DFT results

Task: estimate the HSE06 result for Hg2Cd2Se3Te (space group Pm) (+1.5% biaxial strain in the (100) plane).
Answer: calculated direct gap Eg,dir 0.299 eV